{"formula": "tetragonal Ag2BaAs2", "sg": "I4/mmm", "xc": "r2SCAN meta-GGA", "density [g/cm3]": 7.09, "decomposition energy (negative if stable) [meV atom⁻¹]": 17, "cohesive energy of the solid [eV atom⁻¹]": 3.28, "DOS(EF) [per eV per atom]": 0.31}
{"formula": "hexagonal Mn6GdGe6", "sg": "P6/mmm", "xc": "r2SCAN meta-GGA", "incompressibility [GPa]": 136}